First-principles data

We ran HSE06 with spin–orbit coupling on conduction electrons in rhombohedral Sr8CaP6 (space group R-3) and found that its Seebeck coefficient at 300 K and a carrier concentration of 1e+18 cm⁻³ is -448 μV K⁻¹, its Seebeck coefficient at 300 K and a carrier concentration of 1e+19 cm⁻³ is -254 μV K⁻¹, its Seebeck coefficient at 300 K and a carrier concentration of 1e+20 cm⁻³ is -95 μV K⁻¹ and its Seebeck coefficient at 300 K and a carrier concentration of 1e+21 cm⁻³ is -22 μV K⁻¹.
When holes in cubic K2Sn2O3 (space group I2_13) is calculated with r²SCAN with spin–orbit coupling, the Seebeck coefficient at 300 K and a carrier concentration of 1e+18 cm⁻³ is 321 μV K⁻¹, the Seebeck coefficient at 300 K and a carrier concentration of 1e+19 cm⁻³ is 143 μV K⁻¹ and the Seebeck coefficient at 300 K and a carrier concentration of 1e+20 cm⁻³ is 41 μV K⁻¹.
When holes in orthorhombic rubidium hydroxide (space group Cmc2_1) is calculated with r²SCAN with spin–orbit coupling, the Seebeck coefficient at 300 K and a carrier concentration of 1e+18 cm⁻³ is 672 μV K⁻¹, the Seebeck coefficient at 300 K and a carrier concentration of 1e+19 cm⁻³ is 474 μV K⁻¹, the Seebeck coefficient at 300 K and a carrier concentration of 1e+20 cm⁻³ is 277 μV K⁻¹ and the Seebeck coefficient at 300 K and a carrier concentration of 1e+21 cm⁻³ is 96 μV K⁻¹.
When holes in orthorhombic antimony sulfobromide (space group Pnma) is calculated with r²SCAN with spin–orbit coupling, the Seebeck coefficient at 300 K and a carrier concentration of 1e+18 cm⁻³ is 561 μV K⁻¹, the Seebeck coefficient at 300 K and a carrier concentration of 1e+19 cm⁻³ is 365 μV K⁻¹, the Seebeck coefficient at 300 K and a carrier concentration of 1e+20 cm⁻³ is 191 μV K⁻¹ and the Seebeck coefficient at 300 K and a carrier concentration of 1e+21 cm⁻³ is 95 μV K⁻¹.
We ran r²SCAN with spin–orbit coupling on holes in CsSn2Br5 (space group I4/mcm) and found that its Seebeck coefficient at 300 K and a carrier concentration of 1e+18 cm⁻³ is 710 μV K⁻¹, its Seebeck coefficient at 300 K and a carrier concentration of 1e+19 cm⁻³ is 512 μV K⁻¹, its Seebeck coefficient at 300 K and a carrier concentration of 1e+20 cm⁻³ is 315 μV K⁻¹ and its Seebeck coefficient at 300 K and a carrier concentration of 1e+21 cm⁻³ is 131 μV K⁻¹.
We ran HSE06 with spin–orbit coupling on electrons in BiRhO3 (space group Pnma) and found that its Seebeck coefficient at 300 K and a carrier concentration of 1e+18 cm⁻³ is -601 μV K⁻¹, its Seebeck coefficient at 300 K and a carrier concentration of 1e+19 cm⁻³ is -404 μV K⁻¹, its Seebeck coefficient at 300 K and a carrier concentration of 1e+20 cm⁻³ is -212 μV K⁻¹ and its Seebeck coefficient at 300 K and a carrier concentration of 1e+21 cm⁻³ is -73 μV K⁻¹.
We ran r²SCAN with spin–orbit coupling on conduction electrons in monoclinic BaAuSe3 (space group P2_1/m) (remark: The undoped crystal's own electrons and holes change the coefficient by 10 μV/K or more up to 10²¹ per cm³ at 300 K, up to 10²¹ at 600 K and up to 10²¹ at 900 K, and the second set's often at heavier doping and lower temperature too. Those values, of which some even have their sign reversed, hang on the overlap, and on giving electrons and holes the same relaxation time. r2SCAN can close a real gap. HSE06 gives these bands no gap) and found that its Seebeck coefficient at 300 K and a carrier concentration of 1e+18 cm⁻³ is 0 μV K⁻¹, its Seebeck coefficient at 300 K and a carrier concentration of 1e+19 cm⁻³ is 0 μV K⁻¹, its Seebeck coefficient at 300 K and a carrier concentration of 1e+20 cm⁻³ is 1 μV K⁻¹ and its Seebeck coefficient at 300 K and a carrier concentration of 1e+21 cm⁻³ is 3 μV K⁻¹.
We ran r²SCAN with spin–orbit coupling on holes in monoclinic lanthanum calcium borate (space group C2) (remark: The holes are so heavy that they may hop rather than move in bands, which the calculation assumes) and found that its Seebeck coefficient at 300 K and a carrier concentration of 1e+18 cm⁻³ is 804 μV K⁻¹, its Seebeck coefficient at 300 K and a carrier concentration of 1e+19 cm⁻³ is 605 μV K⁻¹, its Seebeck coefficient at 300 K and a carrier concentration of 1e+20 cm⁻³ is 408 μV K⁻¹ and its Seebeck coefficient at 300 K and a carrier concentration of 1e+21 cm⁻³ is 218 μV K⁻¹.
We ran HSE06 with spin–orbit coupling on holes in monoclinic K3Na2LiTeO6 (space group Cc) (remark: The holes are so heavy that they may hop rather than move in bands, which the calculation assumes) and found that its Seebeck coefficient at 300 K and a carrier concentration of 1e+18 cm⁻³ is 739 μV K⁻¹, its Seebeck coefficient at 300 K and a carrier concentration of 1e+19 cm⁻³ is 541 μV K⁻¹, its Seebeck coefficient at 300 K and a carrier concentration of 1e+20 cm⁻³ is 343 μV K⁻¹ and its Seebeck coefficient at 300 K and a carrier concentration of 1e+21 cm⁻³ is 154 μV K⁻¹.
We ran HSE06 with spin–orbit coupling on holes in cubic sodium antimonide and found that its Seebeck coefficient at 300 K and a carrier concentration of 1e+18 cm⁻³ is 544 μV K⁻¹, its Seebeck coefficient at 300 K and a carrier concentration of 1e+19 cm⁻³ is 347 μV K⁻¹, its Seebeck coefficient at 300 K and a carrier concentration of 1e+20 cm⁻³ is 167 μV K⁻¹ and its Seebeck coefficient at 300 K and a carrier concentration of 1e+21 cm⁻³ is 59 μV K⁻¹.
We ran r²SCAN with spin–orbit coupling on holes in hexagonal BaCa2In6O12 (space group P-6) (remark: The holes are so heavy that they may hop rather than move in bands, which the calculation assumes) and found that its Seebeck coefficient at 300 K and a carrier concentration of 1e+18 cm⁻³ is 765 μV K⁻¹, its Seebeck coefficient at 300 K and a carrier concentration of 1e+19 cm⁻³ is 566 μV K⁻¹, its Seebeck coefficient at 300 K and a carrier concentration of 1e+20 cm⁻³ is 368 μV K⁻¹ and its Seebeck coefficient at 300 K and a carrier concentration of 1e+21 cm⁻³ is 172 μV K⁻¹.
We ran r²SCAN with spin–orbit coupling on conduction electrons in monoclinic Rb2C6O4Br2·2H2O (space group P2_1/c) (remark: The undoped crystal's own electrons and holes change the coefficient by 10 μV/K or more up to 10¹⁸ per cm³ at 900 K, and the second set's often at heavier doping and lower temperature too. Those values hang on the gap, and on giving electrons and holes the same relaxation time. r2SCAN usually makes a gap too narrow. HSE06 gives these bands a gap of 2.29 eV; The electrons are so heavy that they may hop rather than move in bands, which the calculation assumes) and found that its Seebeck coefficient at 300 K and a carrier concentration of 1e+18 cm⁻³ is -745 μV K⁻¹, its Seebeck coefficient at 300 K and a carrier concentration of 1e+19 cm⁻³ is -547 μV K⁻¹, its Seebeck coefficient at 300 K and a carrier concentration of 1e+20 cm⁻³ is -347 μV K⁻¹ and its Seebeck coefficient at 300 K and a carrier concentration of 1e+21 cm⁻³ is -140 μV K⁻¹.